First-principles data

Compound & Symmetry & Case & Method & Static permittivity, as AMSET was given it & Polar phonon's effective energy [meV] \\
\hline
Sr3In2P4 & Pnnm & temperature: 600, carriers: holes, doping: 19 & phonons at Γ and the response to a field (r²SCAN+rVV10) & 15.7 & 31 \\
tetragonal HgLi$_{2}$SiTe$_{4}$ & I$\bar{4}$2m, tetragonal & - & phonons at Γ and the response to a field (r²SCAN+rVV10) & 12.2 & 12 \\
pyrite-type MgSe$_{2}$ & Pa$\bar{3}$, cubic & - & phonons at Γ and the response to a field (r²SCAN+rVV10) & 9.9 & 37 \\
orthorhombic CdGeIn$_{2}$N$_{4}$ & Pmn2$_{1}$, orthorhombic & temperature: 300, bands: hse06, carriers: holes, doping: 19 & phonons at Γ and the response to a field (r²SCAN) & 12.5 & 66 \\